Cs₆TiS₄ in P6₃mc, #186; r²SCAN+rVV10; distance between the nearest titanium and sulfur atoms 2.38 angstrom; distance between the nearest cesium and sulfur atoms 3.48 angstrom
Mg₂Pd₃Sb in P-3m1, #164; DFT (r2SCAN); distance between the nearest magnesium and palladium atoms 2.73 angstrom; distance between the nearest palladium and antimony atoms 2.77 angstrom
ScMgGa₂ in P4/mmm, #123; DFT (r2SCAN); distance between the nearest magnesium and gallium atoms 2.92 angstrom; distance between the nearest scandium and gallium atoms 2.92 angstrom
Ni2CuZn3 in P4/mmm; DFT (r2SCAN); distance between the nearest nickel and zinc atoms 2.48 angstrom; distance between the nearest copper and zinc atoms 2.57 angstrom
Hf₄CuAu in P4/mmm, #123; DFT (r2SCAN); distance between the nearest hafnium and copper atoms 2.84 angstrom; distance between the nearest hafnium and gold atoms 2.96 angstrom
Na₃PuO₄ in Cmmm, #65; DFT (r2SCAN); distance between the nearest plutonium and oxygen atoms 1.96 angstrom; distance between the nearest sodium and oxygen atoms 2.33 angstrom
NaBa₄F₁₀ in C2/m, #12; DFT (r2SCAN); distance between nearest fluorine atoms 1.96 angstrom; distance between the nearest sodium and fluorine atoms 2.20 angstrom; distance between the nearest barium and fluorine atoms 2.65 angstrom
Zr2Cu2Sn in P4/mbm; DFT (r2SCAN); distance between nearest copper atoms 2.40 angstrom; distance between the nearest copper and tin atoms 2.65 angstrom; distance between the nearest zirconium and copper atoms 2.81 angstrom